According to DFT (PBEsol), the (10-11) surface of TiCo6Si6 (space group P6/mmm) (10.9 Å film) has a surface energy of 2.40 J/m2. According to HSE03, the (100) surface plane of LaHfNbN3 (lanthanum hafnium niobium nitride) (space group P21/m) (5.6 Å film) (remark: doubtful: it includes the strain energy of another functional's geometry) has a surface energy of 1.94 J/m2. According to hybrid DFT (HSE06), Ga2AlNAs2 (010) (space group Cm) (3.7 Å film) (remark: doubtful: it includes the strain energy of another functional's geometry) has a surface energy of 0.45 J/m2. At the r2SCAN+SOC level, the (110) surface plane of Zr-Rh-Zn-In compound ZrRhZnIn (space group F-43m) (9.1 Å film) (remark: doubtful: it includes the strain energy of another functional's geometry) shows a surface energy of 1.46 J/m2. According to PET-MAD-S 1.6 (machine-learned potential), TlSbO4 (100) (space group Cmmm) (3.4 Å film) has a surface energy of 2.10 J/m2. At the DFT (LDA) level, the (110) surface plane of V-Ir-Al compound VIrAl2 (space group Fm-3m) (8.5 Å film) shows a surface energy of 2.17 J/m2. According to hybrid DFT (HSE06), the (010) surface plane of La-Ru-Zn compound La6Ru2Zn (space group C2/m) (7.8 Å film) (remark: doubtful: it includes the strain energy of another functional's geometry) has a surface energy of 0.74 J/m2. At the r2SCAN+D3(BJ)-ATM level, the (010) surface plane of Nb-W-Mo compound NbW2Mo3 (space group Cmmm) (4.7 Å film) shows a surface energy of 4.45 J/m2. At the DFT (r2SCAN) level, the (110) surface plane of RbAlS2 (rubidium aluminum sulfide) (space group Ama2) (7.8 Å film) shows a surface energy of 0.59 J/m2. At the DFT (LDA) level, the (10-10) surface plane of Nb-V-Mo compound Nb4V2Mo3 (space group P-3m1) (7.8 Å film) (remark: doubtful: it includes the strain energy of another functional's geometry) shows a surface energy of 3.17 J/m2. According to hybrid DFT (HSE06), CsRbHOCl (010) (space group Cm) (10.8 Å film) has a surface energy of 0.32 J/m2. According to hybrid DFT (HSE06), HfTi2C2N (110) (space group I4mm) (8.8 Å film) (remark: doubtful: it includes the strain energy of another functional's geometry) has a surface energy of 1.45 J/m2.